formula & space group & case & functional & remark & result \\
\hline
α-quartz SiO2(0001) with 9.7 geminal silanols per nm² & - & Cl atom (bonded to Al; accepting an H bond from O) of intact adsorbed AlMe2Cl, coverage 0.70 per nm² & HSE06 ΔSCF on r2SCAN+rVV10 geometries & not checked against measurements & core-level Cl 2p3/2 binding-energy shift (relative to Cl bonded to Al in gaseous AlMe2Cl) -1.10 eV \\
H_i in a-In-Zn-O (In:Zn = 2:1) & - & 168-atom supercell, sample 2, E$_F$ at the CBM, referenced to ½H$_2$ & DFT-r2SCAN & a learned potential made the glass; not checked against measurements; the trap may ionise in a larger cell; includes a lasting rearrangement of the glass & formation energy at the most stable site (charge -1, as a hydroxyl beside two trapped electrons) 0.54 eV \\
reaction of adsorbed SiI with adsorbed H to form adsorbed HI and adsorbed Si on Si-terminated IrSi(011) (indexed with b < a < c) & - & - & r2SCAN+rVV10//rev-vdW-DF2 & not checked against measurements; an adsorbate has partly split & reaction energy (each species adsorbed separately) 1.40 eV \\
gas-phase ion-pair formation e⁻ + SiCl2(NEt2) → SiCl2⁻ + NEt2⁺ (rearranged) + e⁻ & - & - & B2GP-PLYP-D3(BJ)//ωB97X-D3(BJ) & not checked against measurements & thermochemical threshold energy at 0 K 6.23 eV \\
gaseous PH2(SH)⁻ & - & doublet, anion of: (sulfanyl)phosphine & ωB97X-D3(BJ) & - & P-H distance (center to ligand) 1.418 Å; P-S distance 2.820 Å; H-P-H angle 93 degrees; smallest H-P-S angle 86 degrees; largest H-P-S angle 87 degrees \\
the reaction cyclo[CH(SiI)CHCHCHCH]* → cyclo[CH(Si)CHCHCHCH]* + I* on Si-terminated NiSi2(111) & - & - & rev-vdW-DF2 & not checked against measurements & reaction energy (each species adsorbed separately) -0.02 eV \\
gas-phase reaction PMe2(OtBu) → PMe2 + OtBu & - & - & PBE0-D3(BJ) & - & P-O distance to the leaving ligand in the reactant 1.654 Å; total Wiberg-Mayer bond order to the leaving ligand 0.82; relaxed force constant of the bond that breaks 391 N/m; Bader charge on the leaving ligand in the reactant -0.76 e; electronic dissociation energy to unrelaxed fragments 357 kJ/mol \\
vdW heterojunction of 1L PtSe$_2$ on 1L HfS$_2$ with antiparallel AbC-AcB stacking order & - & stacking notation starts at the bottom, capitals mark anions, common in-plane lattice imposed on the layers & rev-vdW-DF2 with spin-orbit coupling & not checked against measurements & valence band maximum relative to the vacuum above (at Γ) -5.560 eV; share of the valence band maximum on layer 1 from the bottom 0.00 %; share of the valence band maximum on layer 2 from the bottom 100 %; conduction band minimum relative to the vacuum above (at M) -5.311 eV; share of the conduction band minimum on layer 1 from the bottom 99 %; share of the conduction band minimum on layer 2 from the bottom 1 % \\
CuAu-I ordered In$_{0.5}$Ga$_{0.5}$As & - & titanium replacing gallium, ordered alloy, lowest-energy configuration for each charge state & DFT-HSE06 & not checked against measurements & change in formation energy at a hydrostatic volume change of -1.5% (charge 0) 31 meV; change in formation energy at a hydrostatic volume change of +1.5% (charge 0) -29 meV; change in formation energy at -2% biaxial strain in the (001) plane (charge 0) 103 meV; change in formation energy at +2% biaxial strain in the (001) plane (charge 0) -107 meV; change in formation energy at -1% strain under uniaxial stress along [100] of the tetragonal cell (charge 0) 25 meV; change in formation energy at +1% strain under uniaxial stress along [100] of the tetragonal cell (charge 0) -27 meV \\
gaseous BMe3(OH2) & - & name: aquatrimethylboron & PBE0-D3(BJ)//ωB97X-D3(BJ) & not checked against measurements & vertical ionization energy 9.85 eV; adiabatic ionization energy 8.51 eV \\
adsorbed SiI$_2$N(C(CH$_3$)(NCH(CH$_3$)$_2$))(CH(CH$_3$)$_2$) on CoSi(100) (Co/Si termination) & - & - & rev-vdW-DF2 & this method missed its lab check; some starts fell apart, so it may be short-lived & formation energy (against CH4(g), NH3(g), SiH4(g), HI(g) and H2(g)) 2.10 eV \\
NiAs-type CuSn & P63/mmc & (11-20) top surface, current along [0001], single crystal with fully diffuse surfaces & r2SCAN + a Boltzmann size-effect model & not checked against measurements; its bulk resistivity comes from a calculation that missed its lab check & square-wire resistivity at 295 K (5 nm wide) 27.6 μΩ cm; square-wire resistivity at 295 K (10 nm wide) 17.8 μΩ cm; square-wire resistivity at 295 K (20 nm wide) 12.4 μΩ cm \\